Within r2SCAN+rVV10, EtSH adsorbed on α-cristobalite SiO2(101) with 4.9 NH2 per nm² (molecular adsorption, coverage 0.61 nm⁻²) (remark: the surface is metastable, as it has a lower form) is found to have a shortest non-bonded adsorbate H to surface O distance of 2.41 Å.